We ran r²SCAN+rVV10//rev-vdW-DF2 on the reaction BH2OC(CF3)(CHC(CF3)(O))* → hfac* + BH2* on Rh(111) (hfac: hexafluoroacetylacetonate) (remark: not checked against measurements; a bond is so stretched that an adsorbate may be little more than its pieces; the slab's lower magnetic state isn't used) and found that its ΔE of reaction with adsorbates at infinite separation is 0.14 eV.